Relaxed structures from a DFT study of Fe on Ga's site next to a vacancy of Ga in GaN (P63mc)

They can include metastable forms and reference structures, such as a clean host or a free molecule. Learned potentials proposed many of the starting structures, and made any amorphous part.

A periodic cell (FeGa76N78, charge -1, net moment 3 μB), relaxed in HSE06:
155
Lattice="11.1438 -2.7574 5.1846 -1.592 -8.2721 10.3692 6.3679 -5.5148 -10.3692" pbc="T T T"
N 7.97 -6.446 -8.414
Ga 6.365 -7.346 -7.778
N 6.368 -7.351 -5.824
N 9.554 -7.355 -5.823
N 12.733 -7.354 -5.825
N 4.773 -4.597 -5.821
Ga 6.369 -9.19 -5.19
Ga 4.776 -6.428 -5.188
Ga 7.961 -6.436 -5.182
Ga 11.144 -6.433 -5.183
N 6.368 -9.189 -3.236
N 9.552 -9.192 -3.233
N 12.731 -9.19 -3.23
N 15.909 -9.196 -3.229
N 4.773 -6.435 -3.239
N 7.963 -6.439 -3.23
N 11.136 -6.437 -3.228
N 3.181 -3.677 -3.229
N 6.365 -3.702 -3.215
Ga 4.77 -10.104 -2.609
Ga 7.961 -10.114 -2.605
Ga 11.142 -10.113 -2.594
Ga 14.32 -10.114 -2.594
Ga 9.55 -7.356 -2.589
Ga 15.878 -7.353 -2.573
Ga 6.365 -7.347 -2.603
Ga 12.732 -7.346 -2.592
Ga 4.776 -4.597 -2.591
Ga 7.952 -4.598 -2.587
N 4.769 -10.095 -0.662
N 7.963 -10.113 -0.652
N 3.187 -7.341 -0.659
N 6.367 -7.344 -0.653
N 6.376 -12.867 -0.646
N 11.142 -10.108 -0.639
N 14.326 -10.109 -0.641
N 9.549 -7.355 -0.633
N 12.734 -7.352 -0.637
N 4.773 -4.595 -0.634
N 7.962 -4.598 -0.63
N 11.142 -4.598 -0.632
N 3.182 -1.839 -0.637
Fe 4.773 -11.922 -0.002
Ga 7.964 -11.946 -0.003
Ga 11.144 -11.947 -0.004
Ga 14.326 -11.947 -0.007
Ga 3.169 -9.18 0.045
Ga 6.353 -9.192 -0.048
Ga 9.549 -9.194 0.002
Ga 12.735 -9.188 -0.002
Ga 4.77 -6.436 0
Ga 7.955 -6.435 0.005
Ga 11.143 -6.434 0.003
Ga 14.331 -6.422 -0.002
Ga 3.183 -3.677 -0.001
Ga 6.366 -3.672 -0.009
Ga 9.553 -3.678 0.001
Ga 1.594 -0.918 0.001
N 4.782 -12.185 1.843
N 9.556 -14.707 1.949
N 11.145 -11.947 1.949
N 14.324 -11.947 1.942
N 12.736 -9.189 1.949
N 3.079 -9.127 1.898
N 6.589 -9.069 1.866
N 7.968 -11.956 1.955
N 9.563 -9.195 1.958
N 1.586 -6.406 1.959
N 4.772 -6.425 1.952
N 7.961 -6.426 1.96
N 11.141 -6.435 1.958
N 3.184 -3.674 1.954
N 6.367 -3.675 1.952
N 9.553 -3.675 1.957
Ga 6.406 -12.885 2.621
Ga 9.565 -12.874 2.596
Ga 12.737 -12.87 2.587
Ga 7.99 -10.142 2.629
Ga 11.156 -10.113 2.6
Ga 14.329 -10.109 2.59
Ga 3.187 -7.401 2.581
Ga 9.549 -7.355 2.597
Ga 12.737 -7.352 2.594
Ga 6.344 -7.317 2.621
Ga 1.589 -4.591 2.593
Ga 4.772 -4.598 2.59
Ga 7.959 -4.587 2.594
Ga 11.144 -4.594 2.593
Ga 3.194 -1.845 2.592
Ga 6.371 -1.839 2.589
N 14.318 -15.624 4.536
N 9.554 -12.869 4.547
N 12.73 -12.875 4.524
N 1.59 -10.111 4.546
N 12.734 -7.351 4.547
N 3.185 -7.35 4.545
N 1.592 -4.592 4.549
N 4.778 -4.597 4.547
N 7.96 -4.595 4.549
N 11.143 -4.591 4.549
N 6.377 -12.876 4.554
N 7.976 -10.115 4.56
N 11.152 -10.112 4.55
N 9.554 -7.353 4.55
N 6.371 -7.349 4.556
N 4.799 -10.124 4.662
Ga 3.232 -9.219 5.132
Ga 12.731 -14.696 5.185
Ga 7.961 -11.95 5.198
Ga 11.154 -11.954 5.197
Ga 4.78 -11.912 5.169
Ga 6.339 -9.216 5.169
Ga 9.56 -9.194 5.193
Ga 12.747 -9.195 5.198
Ga 1.601 -6.443 5.172
Ga 4.768 -6.444 5.184
Ga 7.958 -6.437 5.188
Ga 11.145 -6.432 5.186
Ga 3.186 -3.679 5.182
Ga 6.366 -3.677 5.184
Ga 9.55 -3.671 5.187
N 12.724 -14.706 7.135
N 7.951 -11.952 7.149
N 11.118 -11.957 7.144
N 3.171 -9.185 7.141
N 9.557 -9.191 7.144
N 1.59 -6.433 7.132
N 4.775 -6.433 7.141
N 7.96 -6.433 7.141
N 11.14 -6.423 7.14
N 6.388 -9.183 7.156
Ga 4.775 -10.112 7.73
Ga 9.548 -12.867 7.781
Ga 12.783 -12.844 7.766
Ga 1.597 -10.105 7.77
Ga 7.962 -10.108 7.778
Ga 11.159 -10.118 7.768
Ga 0.001 -7.352 7.766
Ga 3.181 -7.362 7.768
Ga 6.368 -7.358 7.775
Ga 9.554 -7.353 7.774
N 4.776 -10.111 9.715
N 7.964 -10.113 9.735
N 11.146 -10.111 9.728
N 9.552 -7.352 9.728
N 3.185 -7.35 9.731
N 6.367 -7.349 9.731
Ga 11.155 -11.953 10.361
Ga 3.188 -9.194 10.356
Ga 6.364 -9.195 10.353
Ga 9.557 -9.194 10.36
N 11.139 -11.949 12.323
N 6.367 -9.193 12.311
N 9.552 -9.189 12.316
Ga 7.959 -10.106 12.952

A periodic cell (FeGa76N78, charge +1, net moment 3 μB), relaxed in HSE06:
155
Lattice="11.1438 -2.7574 5.1846 -1.592 -8.2721 10.3692 6.3679 -5.5148 -10.3692" pbc="T T T"
N 7.97 -6.455 -8.417
Ga 6.367 -7.357 -7.78
N 6.369 -7.351 -5.827
N 9.557 -7.355 -5.827
N 12.735 -7.353 -5.824
N 4.769 -4.598 -5.828
Ga 6.368 -9.19 -5.191
Ga 4.772 -6.445 -5.19
Ga 7.966 -6.447 -5.187
Ga 11.144 -6.435 -5.185
N 6.371 -9.187 -3.235
N 9.554 -9.191 -3.235
N 12.733 -9.195 -3.232
N 15.909 -9.211 -3.233
N 4.776 -6.43 -3.24
N 7.963 -6.432 -3.237
N 11.14 -6.435 -3.232
N 3.183 -3.676 -3.228
N 6.367 -3.684 -3.227
Ga 4.778 -10.106 -2.62
Ga 7.966 -10.11 -2.606
Ga 11.141 -10.11 -2.592
Ga 14.316 -10.123 -2.593
Ga 9.55 -7.355 -2.594
Ga 12.721 -7.363 -2.592
Ga 15.873 -7.387 -2.581
Ga 6.369 -7.345 -2.607
Ga 4.77 -4.597 -2.589
Ga 7.962 -4.599 -2.587
N 4.777 -10.095 -0.651
N 7.967 -10.114 -0.652
N 3.186 -7.341 -0.654
N 6.37 -7.341 -0.654
N 6.373 -12.866 -0.636
N 11.144 -10.11 -0.64
N 14.324 -10.112 -0.641
N 9.551 -7.353 -0.639
N 12.735 -7.352 -0.639
N 4.777 -4.594 -0.638
N 7.961 -4.593 -0.638
N 11.14 -4.597 -0.638
N 3.185 -1.839 -0.637
Ga 6.374 -9.185 -0.061
Ga 14.326 -11.95 -0.005
Fe 4.777 -11.93 0.003
Ga 7.967 -11.946 -0.003
Ga 11.145 -11.947 -0.003
Ga 9.555 -9.191 -0.005
Ga 12.733 -9.191 -0.003
Ga 4.778 -6.431 -0.01
Ga 7.962 -6.43 -0.004
Ga 11.141 -6.435 0.001
Ga 14.321 -6.438 0.01
Ga 3.184 -3.677 -0.002
Ga 6.369 -3.674 -0.003
Ga 9.551 -3.675 0.001
Ga 1.593 -0.924 0
N 4.776 -12.175 1.851
N 12.737 -9.187 1.949
N 2.969 -9.067 1.87
N 6.584 -9.067 1.87
N 9.556 -14.71 1.951
N 7.967 -11.957 1.954
N 11.144 -11.948 1.95
N 14.326 -11.946 1.951
N 9.564 -9.192 1.952
N 1.586 -6.424 1.951
N 4.778 -6.426 1.95
N 7.968 -6.422 1.952
N 11.143 -6.432 1.954
N 3.186 -3.682 1.951
N 6.371 -3.674 1.951
N 9.556 -3.671 1.955
Ga 6.413 -12.903 2.603
Ga 9.565 -12.878 2.591
Ga 12.733 -12.871 2.578
Ga 8.007 -10.145 2.614
Ga 11.157 -10.112 2.591
Ga 14.329 -10.103 2.578
Ga 9.555 -7.351 2.592
Ga 12.733 -7.352 2.592
Ga 3.19 -7.295 2.614
Ga 6.366 -7.295 2.614
Ga 1.588 -4.584 2.591
Ga 4.78 -4.583 2.591
Ga 7.965 -4.582 2.592
Ga 11.143 -4.595 2.593
Ga 3.196 -1.849 2.59
Ga 6.372 -1.838 2.59
N 14.324 -15.621 4.548
N 6.374 -12.872 4.542
N 9.551 -12.868 4.545
N 12.73 -12.871 4.532
N 11.15 -10.112 4.545
N 9.552 -7.353 4.545
N 12.735 -7.35 4.545
N 1.593 -4.591 4.544
N 4.779 -4.597 4.544
N 7.961 -4.592 4.545
N 11.144 -4.593 4.547
N 1.582 -10.114 4.551
N 7.97 -10.115 4.55
N 3.185 -7.342 4.55
N 6.369 -7.342 4.55
N 4.776 -10.109 4.794
Ga 14.324 -11.943 5.123
Ga 12.729 -14.703 5.18
Ga 4.776 -12.007 5.193
Ga 7.965 -11.953 5.194
Ga 11.143 -11.95 5.18
Ga 3.132 -9.161 5.195
Ga 6.42 -9.162 5.195
Ga 9.567 -9.188 5.187
Ga 12.738 -9.187 5.179
Ga 1.583 -6.424 5.185
Ga 4.777 -6.426 5.199
Ga 7.97 -6.425 5.187
Ga 11.145 -6.432 5.182
Ga 3.188 -3.677 5.182
Ga 6.369 -3.675 5.184
Ga 9.553 -3.678 5.184
N 12.727 -14.714 7.137
N 11.131 -11.95 7.137
N 7.956 -11.949 7.14
N 3.176 -9.187 7.144
N 6.374 -9.19 7.144
N 9.553 -9.193 7.138
N 1.591 -6.434 7.136
N 4.775 -6.435 7.144
N 7.957 -6.441 7.137
N 11.14 -6.434 7.136
Ga 9.541 -12.872 7.779
Ga 12.689 -12.902 7.799
Ga 1.586 -10.112 7.782
Ga 4.775 -10.111 7.772
Ga 7.966 -10.113 7.781
Ga 11.143 -10.111 7.777
Ga 0 -7.351 7.772
Ga 6.367 -7.351 7.782
Ga 9.552 -7.354 7.776
Ga 3.182 -7.348 7.782
N 4.776 -10.11 9.724
N 7.961 -10.11 9.731
N 11.145 -10.111 9.73
N 3.186 -7.353 9.733
N 6.367 -7.354 9.732
N 9.553 -7.352 9.73
Ga 11.129 -11.946 10.374
Ga 3.186 -9.193 10.366
Ga 6.368 -9.193 10.365
Ga 9.551 -9.19 10.364
N 11.142 -11.947 12.326
N 6.37 -9.193 12.319
N 9.554 -9.189 12.32
Ga 7.962 -10.105 12.955

A periodic cell (FeGa76N78, net moment 2 μB), relaxed in HSE06:
155
Lattice="11.1438 -2.7574 5.1846 -1.592 -8.2721 10.3692 6.3679 -5.5148 -10.3692" pbc="T T T"
N 7.971 -6.448 -8.415
Ga 6.369 -7.352 -7.779
N 6.37 -7.352 -5.825
N 9.556 -7.355 -5.824
N 12.736 -7.354 -5.824
N 4.772 -4.599 -5.822
Ga 6.371 -9.19 -5.191
Ga 4.778 -6.434 -5.188
Ga 7.962 -6.435 -5.186
Ga 11.144 -6.435 -5.185
N 6.373 -9.189 -3.235
N 9.555 -9.192 -3.233
N 12.734 -9.195 -3.231
N 15.911 -9.204 -3.23
N 4.777 -6.433 -3.237
N 7.965 -6.435 -3.234
N 11.142 -6.436 -3.23
N 3.184 -3.678 -3.227
N 6.369 -3.688 -3.235
Ga 4.779 -10.107 -2.617
Ga 7.966 -10.112 -2.603
Ga 11.143 -10.113 -2.592
Ga 14.322 -10.12 -2.592
Ga 9.551 -7.355 -2.592
Ga 12.727 -7.36 -2.59
Ga 15.885 -7.37 -2.572
Ga 6.37 -7.347 -2.604
Ga 4.781 -4.594 -2.597
Ga 7.956 -4.595 -2.596
N 4.779 -10.096 -0.655
N 7.966 -10.114 -0.65
N 3.188 -7.345 -0.652
N 6.371 -7.345 -0.652
N 6.378 -12.869 -0.641
N 11.145 -10.11 -0.638
N 14.328 -10.111 -0.638
N 9.552 -7.355 -0.636
N 12.736 -7.353 -0.637
N 4.778 -4.596 -0.64
N 7.963 -4.596 -0.639
N 11.144 -4.597 -0.636
N 3.186 -1.84 -0.639
Fe 4.778 -11.934 0.003
Ga 7.968 -11.948 -0.002
Ga 11.147 -11.949 -0.005
Ga 14.328 -11.95 -0.007
Ga 6.369 -9.19 -0.043
Ga 9.553 -9.193 0.001
Ga 12.736 -9.191 -0.002
Ga 4.779 -6.432 -0.007
Ga 7.961 -6.432 0
Ga 11.144 -6.435 0.002
Ga 14.329 -6.435 0.008
Ga 3.187 -3.677 -0.004
Ga 6.371 -3.673 -0.009
Ga 9.553 -3.677 -0.003
Ga 1.596 -0.922 0.001
N 9.558 -14.709 1.949
N 4.778 -12.161 1.854
N 14.328 -11.947 1.949
N 2.986 -9.075 1.876
N 6.57 -9.076 1.877
N 6.372 -3.674 1.95
N 7.97 -11.957 1.953
N 11.147 -11.949 1.95
N 9.563 -9.195 1.956
N 12.738 -9.189 1.951
N 1.591 -6.424 1.955
N 4.779 -6.426 1.95
N 7.966 -6.424 1.955
N 11.144 -6.434 1.956
N 3.188 -3.679 1.952
N 9.556 -3.673 1.954
Ga 6.405 -12.886 2.612
Ga 9.564 -12.876 2.592
Ga 12.736 -12.872 2.579
Ga 7.989 -10.141 2.621
Ga 11.155 -10.113 2.594
Ga 14.331 -10.105 2.581
Ga 9.552 -7.355 2.593
Ga 12.737 -7.352 2.593
Ga 3.197 -7.313 2.619
Ga 6.361 -7.314 2.62
Ga 1.591 -4.587 2.592
Ga 4.781 -4.587 2.591
Ga 7.965 -4.587 2.593
Ga 11.145 -4.596 2.594
Ga 3.195 -1.845 2.591
Ga 6.373 -1.839 2.589
N 14.322 -15.625 4.542
N 6.375 -12.872 4.547
N 9.556 -12.87 4.546
N 12.735 -12.872 4.532
N 11.151 -10.112 4.549
N 9.555 -7.354 4.547
N 12.737 -7.352 4.547
N 1.595 -4.594 4.546
N 4.78 -4.596 4.545
N 7.963 -4.595 4.547
N 11.146 -4.593 4.548
N 1.586 -10.114 4.554
N 4.778 -10.111 4.617
N 7.971 -10.115 4.554
N 3.186 -7.345 4.553
N 6.371 -7.345 4.554
Ga 14.331 -11.947 5.14
Ga 12.732 -14.704 5.182
Ga 7.962 -11.95 5.191
Ga 11.147 -11.951 5.185
Ga 4.778 -11.921 5.153
Ga 3.21 -9.206 5.153
Ga 6.346 -9.206 5.154
Ga 9.557 -9.192 5.188
Ga 12.74 -9.19 5.185
Ga 1.593 -6.435 5.184
Ga 4.779 -6.434 5.194
Ga 7.963 -6.436 5.187
Ga 11.145 -6.433 5.184
Ga 3.188 -3.677 5.182
Ga 6.37 -3.677 5.184
Ga 9.553 -3.677 5.187
N 12.729 -14.714 7.137
N 7.959 -11.951 7.141
N 11.136 -11.954 7.139
N 3.176 -9.187 7.136
N 6.379 -9.189 7.136
N 9.558 -9.193 7.141
N 1.592 -6.434 7.136
N 4.777 -6.435 7.143
N 7.961 -6.438 7.14
N 11.143 -6.432 7.138
Ga 4.777 -10.112 7.745
Ga 9.544 -12.87 7.78
Ga 12.71 -12.898 7.805
Ga 1.597 -10.107 7.774
Ga 7.959 -10.108 7.772
Ga 11.148 -10.113 7.776
Ga 0.003 -7.353 7.771
Ga 3.184 -7.359 7.773
Ga 6.369 -7.361 7.772
Ga 9.554 -7.355 7.775
N 4.778 -10.111 9.717
N 7.964 -10.112 9.729
N 11.147 -10.112 9.73
N 3.188 -7.353 9.73
N 6.37 -7.353 9.729
N 9.555 -7.353 9.73
Ga 11.145 -11.949 10.373
Ga 3.19 -9.194 10.36
Ga 6.367 -9.195 10.357
Ga 9.554 -9.193 10.362
N 11.142 -11.949 12.326
N 6.37 -9.193 12.315
N 9.555 -9.19 12.319
Ga 7.962 -10.108 12.953

A periodic cell (FeGa76N78, charge -1, net moment 5 μB), relaxed in HSE06:
155
Lattice="11.1438 -2.7574 5.1846 -1.592 -8.2721 10.3692 6.3679 -5.5148 -10.3692" pbc="T T T"
N 7.971 -6.445 -8.415
Ga 6.365 -7.345 -7.779
N 9.555 -7.354 -5.824
N 12.734 -7.353 -5.826
N 6.369 -7.349 -5.825
N 4.774 -4.595 -5.822
Ga 6.37 -9.189 -5.191
Ga 4.776 -6.427 -5.189
Ga 7.962 -6.434 -5.183
Ga 11.144 -6.432 -5.184
N 6.369 -9.187 -3.237
N 9.553 -9.191 -3.234
N 12.732 -9.188 -3.231
N 15.909 -9.195 -3.23
N 4.774 -6.434 -3.24
N 7.963 -6.437 -3.231
N 11.137 -6.436 -3.229
N 3.181 -3.676 -3.23
N 6.366 -3.701 -3.215
Ga 4.771 -10.103 -2.61
Ga 7.962 -10.113 -2.607
Ga 11.143 -10.112 -2.595
Ga 14.321 -10.113 -2.595
Ga 9.55 -7.355 -2.59
Ga 15.877 -7.353 -2.573
Ga 6.365 -7.345 -2.604
Ga 12.732 -7.344 -2.593
Ga 4.776 -4.595 -2.592
Ga 7.953 -4.597 -2.588
N 4.77 -10.094 -0.663
N 7.964 -10.112 -0.654
N 3.188 -7.34 -0.66
N 6.368 -7.342 -0.654
N 6.377 -12.865 -0.647
N 11.143 -10.107 -0.64
N 14.327 -10.108 -0.642
N 9.55 -7.354 -0.634
N 12.735 -7.35 -0.638
N 4.774 -4.594 -0.635
N 7.963 -4.597 -0.631
N 11.142 -4.597 -0.632
N 3.183 -1.838 -0.638
Ga 6.355 -9.191 -0.052
Fe 4.774 -11.92 -0.003
Ga 7.964 -11.945 -0.005
Ga 11.145 -11.946 -0.005
Ga 14.327 -11.946 -0.008
Ga 3.169 -9.179 0.045
Ga 9.55 -9.193 0.001
Ga 12.736 -9.187 -0.003
Ga 4.77 -6.435 -0.001
Ga 7.956 -6.433 0.004
Ga 11.144 -6.433 0.002
Ga 14.332 -6.42 -0.003
Ga 3.183 -3.676 -0.002
Ga 6.366 -3.671 -0.01
Ga 9.554 -3.677 0
Ga 1.594 -0.916 0
N 4.782 -12.19 1.841
N 9.557 -14.706 1.947
N 11.145 -11.945 1.948
N 14.325 -11.945 1.941
N 12.737 -9.188 1.948
N 3.081 -9.127 1.898
N 6.593 -9.066 1.863
N 7.968 -11.954 1.953
N 9.564 -9.194 1.957
N 1.586 -6.404 1.958
N 4.773 -6.425 1.95
N 7.962 -6.425 1.959
N 11.141 -6.434 1.957
N 3.185 -3.673 1.953
N 6.367 -3.673 1.951
N 9.553 -3.673 1.956
Ga 6.408 -12.886 2.621
Ga 9.566 -12.873 2.595
Ga 12.737 -12.869 2.586
Ga 7.992 -10.141 2.628
Ga 11.157 -10.112 2.599
Ga 14.329 -10.108 2.589
Ga 3.187 -7.401 2.58
Ga 9.55 -7.353 2.596
Ga 12.738 -7.351 2.593
Ga 6.345 -7.314 2.62
Ga 1.59 -4.59 2.592
Ga 4.772 -4.597 2.589
Ga 7.96 -4.586 2.593
Ga 11.145 -4.593 2.592
Ga 3.195 -1.844 2.591
Ga 6.372 -1.837 2.588
N 14.319 -15.622 4.535
N 9.554 -12.868 4.547
N 12.73 -12.873 4.522
N 1.59 -10.11 4.545
N 11.153 -10.111 4.549
N 9.554 -7.352 4.549
N 3.186 -7.348 4.544
N 12.734 -7.35 4.546
N 1.592 -4.591 4.548
N 4.778 -4.595 4.546
N 7.961 -4.594 4.548
N 11.143 -4.59 4.548
N 6.377 -12.875 4.553
N 7.976 -10.114 4.559
N 6.371 -7.348 4.555
N 4.799 -10.122 4.66
Ga 3.233 -9.218 5.131
Ga 12.732 -14.694 5.184
Ga 11.155 -11.952 5.197
Ga 4.78 -11.909 5.168
Ga 7.962 -11.949 5.198
Ga 6.339 -9.215 5.169
Ga 9.561 -9.193 5.193
Ga 12.747 -9.194 5.197
Ga 1.602 -6.442 5.171
Ga 4.769 -6.442 5.183
Ga 7.959 -6.436 5.187
Ga 11.146 -6.431 5.185
Ga 3.187 -3.678 5.181
Ga 6.367 -3.675 5.183
Ga 9.551 -3.67 5.186
N 12.725 -14.705 7.134
N 7.952 -11.951 7.148
N 11.118 -11.956 7.143
N 3.171 -9.184 7.14
N 9.558 -9.189 7.143
N 1.591 -6.431 7.131
N 4.776 -6.432 7.141
N 7.961 -6.432 7.14
N 11.14 -6.421 7.139
N 6.389 -9.182 7.156
Ga 4.776 -10.111 7.729
Ga 9.549 -12.866 7.781
Ga 12.784 -12.842 7.765
Ga 1.598 -10.103 7.769
Ga 7.963 -10.107 7.777
Ga 11.159 -10.117 7.767
Ga 0.002 -7.351 7.765
Ga 3.182 -7.361 7.767
Ga 6.369 -7.357 7.774
Ga 9.554 -7.352 7.773
N 4.777 -10.11 9.714
N 7.965 -10.112 9.734
N 11.146 -10.11 9.727
N 9.553 -7.35 9.728
N 3.186 -7.348 9.73
N 6.368 -7.348 9.731
Ga 11.156 -11.951 10.36
Ga 3.189 -9.192 10.355
Ga 6.365 -9.194 10.352
Ga 9.558 -9.193 10.36
N 11.139 -11.948 12.322
N 6.367 -9.192 12.31
N 9.552 -9.188 12.315
Ga 7.959 -10.104 12.951

A periodic cell (FeGa76N78, charge -3, net moment 5 μB), relaxed in HSE06:
155
Lattice="11.1438 -2.7574 5.1846 -1.592 -8.2721 10.3692 6.3679 -5.5148 -10.3692" pbc="T T T"
N 7.989 -6.459 -8.408
Ga 6.367 -7.327 -7.791
N 9.558 -7.356 -5.823
N 12.728 -7.353 -5.826
N 6.368 -7.348 -5.83
N 4.766 -4.601 -5.825
Ga 6.369 -9.183 -5.192
Ga 4.775 -6.423 -5.196
Ga 7.962 -6.425 -5.194
Ga 11.144 -6.43 -5.184
N 6.371 -9.186 -3.247
N 9.552 -9.193 -3.236
N 12.727 -9.192 -3.23
N 15.892 -9.212 -3.225
N 4.777 -6.439 -3.244
N 7.966 -6.442 -3.237
N 11.136 -6.44 -3.227
N 3.182 -3.677 -3.228
N 6.363 -3.714 -3.212
Ga 4.781 -10.099 -2.575
Ga 7.955 -10.111 -2.594
Ga 11.139 -10.114 -2.593
Ga 14.322 -10.116 -2.596
Ga 6.369 -7.352 -2.593
Ga 9.548 -7.359 -2.587
Ga 12.741 -7.347 -2.593
Ga 15.94 -7.325 -2.605
Ga 4.777 -4.602 -2.591
Ga 7.95 -4.602 -2.591
N 6.409 -12.885 -0.667
N 4.78 -10.067 -0.66
N 7.969 -10.117 -0.661
N 3.19 -7.336 -0.658
N 6.372 -7.335 -0.66
N 11.145 -10.107 -0.64
N 14.324 -10.113 -0.641
N 9.549 -7.357 -0.633
N 12.733 -7.353 -0.635
N 4.774 -4.595 -0.634
N 7.966 -4.597 -0.634
N 11.138 -4.6 -0.636
N 3.184 -1.845 -0.633
Fe 4.78 -11.94 0.032
Ga 7.96 -11.943 0.002
Ga 11.147 -11.946 0
Ga 14.33 -11.949 -0.004
Ga 9.537 -9.2 0.018
Ga 12.735 -9.19 0
Ga 4.78 -6.444 0.003
Ga 7.949 -6.441 0.02
Ga 11.14 -6.437 0.005
Ga 14.336 -6.425 -0.006
Ga 3.186 -3.679 0.002
Ga 6.369 -3.671 -0.016
Ga 9.552 -3.677 0
Ga 1.596 -0.904 0.013
Ga 3.199 -9.192 0.054
Ga 6.359 -9.191 0.056
N 9.564 -14.704 1.945
N 4.778 -12.17 1.857
N 14.33 -11.949 1.94
N 3.013 -9.094 1.89
N 6.545 -9.094 1.892
N 6.372 -3.667 1.948
N 9.56 -3.664 1.95
N 7.975 -11.952 1.953
N 11.154 -11.949 1.951
N 9.601 -9.199 1.963
N 12.751 -9.19 1.95
N 1.583 -6.392 1.962
N 4.783 -6.426 1.952
N 7.978 -6.393 1.965
N 11.147 -6.432 1.959
N 3.196 -3.678 1.957
Ga 9.552 -12.861 2.59
Ga 12.743 -12.871 2.589
Ga 6.351 -12.842 2.581
Ga 7.928 -10.094 2.582
Ga 11.163 -10.112 2.601
Ga 14.338 -10.113 2.594
Ga 3.197 -7.395 2.578
Ga 6.365 -7.397 2.581
Ga 9.54 -7.361 2.585
Ga 12.738 -7.354 2.594
Ga 1.59 -4.581 2.589
Ga 4.785 -4.609 2.586
Ga 7.968 -4.582 2.595
Ga 11.143 -4.59 2.595
Ga 3.198 -1.841 2.588
Ga 6.374 -1.833 2.587
N 14.293 -15.638 4.516
N 6.377 -12.874 4.546
N 9.557 -12.868 4.547
N 12.734 -12.877 4.523
N 1.58 -10.112 4.547
N 9.556 -7.352 4.547
N 12.734 -7.35 4.548
N 3.183 -7.342 4.546
N 6.374 -7.345 4.55
N 1.592 -4.586 4.544
N 4.779 -4.595 4.546
N 11.144 -4.588 4.549
N 7.978 -10.112 4.55
N 11.16 -10.114 4.555
N 7.961 -4.593 4.55
N 4.777 -10.114 4.76
Ga 4.776 -11.916 5.15
Ga 3.215 -9.21 5.144
Ga 6.34 -9.212 5.144
Ga 12.74 -14.7 5.184
Ga 11.162 -11.957 5.198
Ga 7.955 -11.943 5.177
Ga 9.556 -9.198 5.179
Ga 12.754 -9.198 5.202
Ga 1.602 -6.436 5.169
Ga 4.778 -6.448 5.174
Ga 7.954 -6.438 5.176
Ga 11.144 -6.428 5.183
Ga 3.189 -3.678 5.18
Ga 6.37 -3.676 5.183
Ga 9.551 -3.658 5.197
N 12.722 -14.71 7.135
N 7.946 -11.952 7.14
N 11.1 -11.958 7.145
N 9.56 -9.189 7.138
N 1.592 -6.427 7.122
N 4.775 -6.433 7.138
N 7.957 -6.437 7.136
N 11.14 -6.417 7.137
N 3.154 -9.175 7.155
N 6.394 -9.18 7.156
Ga 4.773 -10.114 7.694
Ga 9.537 -12.868 7.776
Ga 12.773 -12.849 7.763
Ga 1.59 -10.104 7.778
Ga 7.963 -10.107 7.769
Ga 11.162 -10.118 7.761
Ga 0.006 -7.351 7.772
Ga 3.177 -7.354 7.774
Ga 6.368 -7.36 7.77
Ga 9.555 -7.351 7.765
N 4.778 -10.112 9.7
N 7.969 -10.112 9.73
N 11.146 -10.11 9.724
N 9.555 -7.35 9.721
N 3.196 -7.348 9.732
N 6.371 -7.348 9.729
Ga 6.363 -9.196 10.344
Ga 11.15 -11.953 10.359
Ga 3.191 -9.193 10.35
Ga 9.559 -9.19 10.365
N 11.136 -11.95 12.316
N 6.369 -9.191 12.299
N 9.557 -9.183 12.314
Ga 7.962 -10.1 12.956
